Computed values

r2SCAN gives cinnabar-type HgTe (remark: doubtful) a cell length a of 4.673 Å.
PBE+D3(BJ) gives ReSnS2Se2 in P3m1, #156 (+1% biaxial strain in the (0001) plane) a relative change in the (0001) interplanar spacing of -0.603 %.
PET-MAD-S 1.6 (machine-learned potential) predicts that NbCu3Se3S in R3m, #160 (+1% biaxial strain in the (11-20) plane) has a strain energy per atom of 0.905 meV atom⁻¹ and an average in-plane stress (tensile positive) of 0.681 GPa.
r²SCAN+rVV10 predicts that Ti6ZrN7 in R-3m, #166 (at 20 GPa) has a D(E) averaged from about 0.4 eV below to about 0.4 eV above EF of 0.369 states/eV per atom.
TPSS gives NiPtFeMn in Pmmm, #47 (+1.5% uniaxial strain along [100]) a net spin moment of 1.82 μB per atom.
PBE predicts that a 2D sheet of PtSn2S4Se2 (-1.6% biaxial strain in its plane) has a CBM depth below vacuum of 4.77 eV.
SevenNet-l3i5 (machine-learned potential) predicts that GaIn2ScO6 in R3, #146 has a Hill shear modulus of 65.20 GPa, a Hill Young's modulus EH of 173.1 GPa, a C11 of 279.8 GPa, a C12 of 148.2 GPa, a C13 of 109.8 GPa and a C33 of 227.8 GPa.
PBEsol gives NbVRb2O6 in Fm-3m, #225 a softest optical mode frequency at q = 0 (negative if unstable) of -402.7 cm-1 and a Δn (ne − no) of 0.000.
PBEsol gives La2FeScO6 in P4/mmm (at 3 GPa) a cell length a of 3.912 Å, a lattice parameter c of 7.717 Å, a D_calc of 6.672 g/cm3, an average nearest-neighbor distance of 2.069 Å and a ⟨dNN⟩ (Fe site, 6-fold coordination) of 1.916 Å.
PBE0 predicts that Al3PSb2 in Imm2, #44 (on the lattice of Ga3PSb2) has a theoretical VBM–CBM gap of 2.20 eV.
PBEsol predicts that ordered MgS0.25Se0.5Te0.25 in Pm, #6 has a Hill shear modulus of 14.00 GPa and a Hill Young's modulus EH of 38.14 GPa.
HSE06@PBE predicts that AlB5N6 in P-62m (-1.5% uniaxial strain along [1-100]) has a theoretical direct gap Eg,dir of 5.278 eV.
LDA predicts that ilmenite-type MnCoO3 (remark: not the ground state) has a net spin moment of 1.20 μB per atom. In experiments on it, the saturation moment per atom is 0.144 μB (ilmenite, extrapolated to 0 K and infinite field).
PBE predicts that Sn3Ge4Te7 in C2/m, #12 (+3% biaxial strain in the (010) plane) has an atomic volume of 30.9 Å³ per atom.
PET-OMat-S (machine-learned potential) gives ordered CdSe0.2Te0.8 in Imm2, #44 a bulk modulus B0 of 36 GPa.
PET-OMat-S (machine-learned potential) gives Nb3V3Ru2 in R3m a Hill shear modulus of 71.96 GPa, a Hill Young's modulus EH of 193.7 GPa, a C11 of 299.5 GPa, a C12 of 155.9 GPa, a C13 of 173.2 GPa and a C33 of 282.5 GPa.